crystal  symmetry  theory  ΔE relative to P3m1 [meV/atom]
4H-SiC  P63mc  PBEsol  -0.13